1. AgCuF6 (R-3): PBEsol (remark: doubtful: two programs disagree under PBEsol) calculated gap between filled and empty levels 0.144 eV
2. Cr2CaB6 (Immm, No. 71): r2SCAN+rVV10 calculated band gap 0.00 eV
3. BaPtPd2 (C2/m), neutral Pd vacancy, 36-atom cell: r²SCAN density of states within about 0.4 eV of the Fermi level 0.612 states/eV per atom
4. PdZrSb (001) (Pnma, No. 62), 11.9 Å thick: HISS (remark: doubtful: it includes the strain energy of another functional's geometry) surface energy 1.73 J/m2
5. TiPtSTe3 (P3m1), N substituting for S, 1 in 4: MS-B86bl (remark: doubtful: it includes the strain energy of another functional's geometry) substitution energy 0.96 eV
6. Co7Pd2Ni5 (P3m1), Au substituting for Pd (next to 6 Ni and 6 Pd), 25% Au: r²SCAN lattice constant a 2.549 Å, lattice constant c 28.68 Å, mean distance from the doped site to its 12 nearest neighbours 2.676 Å, change in volume per atom 1.227 %
7. AuBa2O2Cl (R-3m, No. 166), neutral O vacancy (V_O), supercell of 42 atoms: r²SCAN largest shift of a host atom 0.445 Å
8. BaYBSe4 (P21/m), I substituting for Se (site 1 of 3), 1 in 16: PBEsol substitution energy 0.78 eV
9. PdScLiGe (110) (F-43m, No. 216), 8.8 Å thick: r²SCAN work function 2.74 eV
10. Ge5Te6 (C2/m), (110) surface, 5.8 Å film: PBEsol (remark: doubtful: the cells may differ in a second way, such as a distortion that only some of them made, so their differences needn't come from the stated change) density of states within about 0.2 eV of the Fermi level 0.498 states/eV per atom
11. InCu8 (I4/mmm, No. 139): r2SCAN+rVV10+SOC volume 12.3 Å³/atom
12. GaInNAs (010) (Cm, No. 8), 9.2 Å thick: HSE06 ionization energy 4.74 eV
13. IrSc2Mg, film, in (110) orientation,, ca. 9 Å thick, in the ordered crystal's own setting, outermost Ir sites occupied by Ru: mBEEF (remark: doubtful) density of states within about 0.2 eV of the Fermi level 0.833 states/eV per atom
14. Pd3Fe (I4/mmm, No. 139): PBEsol density of states within about 0.4 eV of the Fermi level 0.904 states/eV per atom, spin polarisation near the Fermi level -32.08 %, largest spin moment on one atom 3.274 μB; vs experiment: Pd3Fe (AuCu3 type, Pm-3m): ordered moment = 2.73 μB (for Fe, literature value, atomic order possibly incomplete)
15. α-Sn (Fd-3m), Lu substituting for Sn, 1 in 32: HSE06 density of states within about 0.4 eV of the Fermi level 0.182 states/eV per atom
16. HfIrSn, (110) film, about 9 Å thick, with Ru for the outermost Ir: PBEsol density of states within about 0.2 eV of the Fermi level 0.864 states/eV per atom
17. Cd2SnO4 (C2/m): PBEsol energy of formation -1.31 eV/atom
18. Pd5YSi (P4/mmm, No. 123), Ni incorporated on the Pd sublattice (Ni_Pd) (12-fold site), 1/20 substitution: HSE06 substitution energy 1.32 eV
19. TaNb2CN2 (P3m1), neutral C vacancy (site 1 of 2), 48-atom cell, from the pure elements: r²SCAN defect formation energy 1.81 eV
20. Sc2GeN (11-20) (P63/mmc, No. 194), 8.0 Å thick: r²SCAN calculated band gap 0.00 eV
21. Sn2InPdBa (I4mm, No. 107): MACE-MPA-0 (machine-learned potential) volume 28.0 Å³/atom
22. Sn4GeS4Se6 (P3m1), neutral S vacancy (site 1 of 4), 45-atom cell, from the pure elements: PET-OMat-S+D3(BJ) (machine-learned potential) (remark: doubtful: the cell, or its vacuum, may be too small for this result) defect formation energy 0.00 eV
23. SnCr8 (I4/mmm, No. 139): PET-OMat-S (machine-learned potential) shear modulus (Hill average) 95.07 GPa, Young's modulus (Hill average) 229.9 GPa, elastic constant C11 230.8 GPa, elastic constant C12 95.87 GPa, elastic constant C13 59.93 GPa, elastic constant C33 292.4 GPa
24. CoRh3La8 (R-3m, No. 166), Sr incorporated on the La sublattice (Sr_La) (next to 3 Rh), 1/16 substitution: r2SCAN-L (remark: doubtful: it includes the strain energy of another functional's geometry) substitution energy 0.48 eV